Crystal	Space group	Method	Average QTAIM charge of Mn [e]	Average QTAIM charge of Ru [e]	Average QTAIM charge of As [e]
MnRuAs	P-62m	r2SCAN	0.93	-0.34	-0.59